First-principles data

| compound | space group | system | functional | remark | ionization energy [eV] | measured |
|---|---|---|---|---|---|---|
| CdHgTe2 | No. 14 | ultrathin sheet, thickness of 2 layers | GAM | - | 5.2 | - |
| SrVO3 | No. 11 | (010) face, film thickness 4.0 Å | HSEsol | - | 4.5 | - |
| PbSn2Te3 | No. 71 | (010) face, film thickness 6.3 Å | PBEsol | - | 4.1 | - |
| RbK2NbO4 | I-42m | (100) surface, 14.8 Å film | r2SCAN | - | 5.3 | - |
| BeGeN2 | No. 122 | (110) face, film thickness 7.4 Å | r2SCAN | - | 6.1 | - |
| K2SiH6 (potassium hexahydridosilicate) | No. 164 | (11-20) face, film thickness 10.6 Å | r2SCAN | - | 3.9 | - |
| LuBiO4 | P2/c | (001) surface, 10.8 Å film | vdW-DF2 | - | 7.5 | - |
| Sn5S8Se2 | C2/m | sheet, 2 layers | rVV10 | - | 6.4 | - |
| Zn2SnO4 | Cmmm | (110) surface, 4.8 Å film | PBEsol | - | 6.2 | Zn2SnO4 (Fd-3m): ionisation energy 7.94 eV |
| Rb2TeAt6 | No. 87 | (101) face, film thickness 20.2 Å | PBEsol | - | 5.3 | - |
| Rb4OBr2 | No. 139 | (100) face, film thickness 8.1 Å | HSE03 | - | 2.8 | - |
| Ga5PAs3Sb | R3m | (11-20) surface, 6.1 Å film | PBEsol | - | 5.0 | - |
| RaCd2P2 | I4/mmm | (101) surface, 12.2 Å film | mTASK | - | 4.3 | - |
| MgZn3SeTe3 | No. 8 | (010) face, film thickness 10.7 Å | HISS | - | 6.2 | - |
| SnTeS4 | No. 12 | ultrathin sheet, thickness 1 layer | LDA | - | 6.0 | - |
| MgGaNO | No. 29 | (100) face, film thickness 5.6 Å | PBEsol | - | 5.1 | - |
| Cs2ScAgF6 | No. 225 | (110) face, film thickness 12.6 Å | GAM | - | 6.4 | - |
| CdZn2SeTe2 | No. 119 | (100) face, film thickness 6.4 Å | HSEsol | - | 5.7 | - |
| Ga3Al2PAs4 | No. 8 | (010) face, film thickness 6.0 Å | LDA | - | 5.5 | - |
| Rb2MnHgCl6 | No. 148 | (10-10) face, film thickness 8.4 Å | PBEsol | not the ground state | 5.0 | - |
| ZrS2 (zirconium(IV) sulfide) | - | ultrathin sheet | optB86b-vdW | - | 6.6 | - |
| Mg2ZnO3 | Cmmm | (010) surface, 19.1 Å film | WC | - | 4.5 | - |
| Ca2VO4 | - | (010) film, about 14 Å thick (on the ordered crystal's own axes) | HSE12s | - | 5.2 | - |
| CsGaSe2 | C2/c | (001) surface, 11.3 Å film | LDA | - | 5.1 | - |
| FrZnAs | P-6m2 | (11-20) surface, 10.6 Å film | r²SCAN+SOC | - | 3.2 | - |
| SnHg3S4 | No. 121 | (100) face, film thickness 12.0 Å | optB88-vdW | - | 4.8 | - |
| Sr2CdTeO6 | No. 12 | (010) face, film thickness 11.5 Å | mBEEF | - | 6.5 | - |
| In4GaAs4Sb | No. 119 | (100) face, film thickness 8.6 Å | LDA | - | 4.8 | - |
| MgCd2SSe2 | No. 156 | (11-20) face, film thickness 7.8 Å | HSE06 | - | 6.2 | - |
| CsNaMgO2 | No. 15 | (110) face, film thickness 10.0 Å | SCAN+rVV10 | - | 2.5 | - |
| ZrTiO4 | I41md | (110) surface, 7.1 Å film | r²SCAN+rVV10 | - | 7.8 | - |
| SrW2O6 | No. 12 | (010) face, film thickness 13.2 Å | r²SCAN+rVV10 | - | 6.3 | - |